First-principles data

* potassium beryllium oxalate in Pnma: DFT (r2SCAN) ω$_{max}$ 1784 cm-1, highest Γ-point LO phonon wavenumber 1784 cm-1, mean vibrational frequency 594 cm-1, Θ$_D$ from the first moment of the phonon DOS 1140 K, maximum phonon gap 304 cm-1, energy of zero-point lattice vibrations 110.5 meV per atom
* TlAgI$_2$ in I4/mcm: hybrid DFT (HSE06) electronic dielectric constant 5.92, optical refractive index 2.43, birefringence 0.055, sub-bandgap reflectance 0.174, optical polarizability 19.5 Å³ per formula unit
* HgCdTe2 in I-42d: r2SCAN+rVV10 and r2SCAN (remark: signs depend on the cell's orientation) piezoelectric constant e$_{14}$ 0.08 C/m², piezoelectric constant e$_{36}$ 0.08 C/m²
* CdZnTe2 in I-42d: r2SCAN+SOC σ/τ at zero doping and T = 900 K 0.0021 ×10¹⁸ per Ω m s